Simulation summary

DFT (r2SCAN) gives Ag2PdCl6 in P-31m a magnetic moment of 0.00 μB/atom.